Simulation summary

Within harmonic phonons in HSE06 (as a correction to r2SCAN's), AuAsO4 in C2/c, #15 is found to have a lowest ω_opt(Γ) from HSE06 (< 0 if imaginary) of 87 1/cm, a maximum HSE06 phonon frequency at Γ (no NAC) of 908 1/cm, a wavenumber of the softest cell-doubling phonon with the HSE06 hybrid functional (negative when imaginary) of 24 1/cm, a frequency of the most unstable phonon mode in HSE06 (negative, or 0 if all modes are stable) of 0 1/cm, a maximum phonon frequency (HSE06) of 916 1/cm and a ⟨ω_ph⟩ (HSE06) of 415 1/cm.